First-principles data

We ran r2SCAN on an O atom (of a hydroxyl; neighbours Ga at 1.93 Å (which has 5 O), In at 2.34 Å (6 O), In at 2.40 Å (5 O); H at 0.984 Å; 0.98 Å from the defect) at interstitial H (charge -1; as a hydroxyl; nearest metals Ga at 2.4 Å, In at 2.5 Å, In at 2.7 Å, In at 2.9 Å and In at 3.0 Å) in amorphous indium gallium oxide with an atomic In:Ga ratio of 2:1 (remark: such values missed their lab check; a learned potential made the glass; the structure isn't a minimum in HSE06; it may ionize in a larger cell; metals trap two of the electrons, and in HSE06 such forms are almost never as stable as charge +1) and found that its ¹⁷O quadrupole coupling C_Q (eQV_zz/h) is -5.61 MHz and its EFG asymmetry parameter η is 0.69. When interstitial B in the subsurface of Si/Ti-terminated Ti5Si3(0001) (B areal density 2.1 nm⁻², energetically preferred site in the top 2.15 Å of the solid) is calculated with BEEF-vdW on rescaled rev-vdW-DF2 geometries (remark: the same calculation in rev-vdW-DF2 missed its lab check on pure metals), the E_abs(B) vs. BH3(g) − 3/2 H2(g) (exothermic if < 0) is -2.33 eV and the relative energy (on-surface boron taken as zero) is -2.14 eV. When the wet-etch step cleaving the Ge-H bond of GeH2(SiH3)-H (SiGe cluster model) with HF2⁻ and NH4⁺ in water (direct mechanism with no adduct intermediate, 3 additional explicit waters, preformed etchant complex at 1 mol/L) is calculated with r2SCAN-D4/SMD//B3LYP-D4 (remark: this method missed its lab check; ωB97M-V's barriers for Ge and SiGe are far above those from measured etch rates), the activation free energy at 25 °C (largest rise from the reactants or any earlier minimum) is 119.7 kJ/mol and the log10 of the Eyring rate constant per bond (s⁻¹) at 25 °C and 1 M preassociated etchant is -8.2. When (La, Al) co-substituted perovskite BaTiO3 (1 La on Ba sites and 1 Al on Ti sites per 8 formula units) (single quasirandom supercell, fully relaxed at zero pressure, R3m phase, pseudocubic lattice parameters a ≤ b ≤ c) is calculated with LDA (remark: not checked against measurements), the unit cell parameter a is 3.920 angstrom, the unit cell parameter b is 3.920 angstrom, the lattice parameter c is 3.920 angstrom, the volume per formula unit is 60.22 Å3 and the average cation–anion–cation bond angle between linked octahedra is 176.3 deg.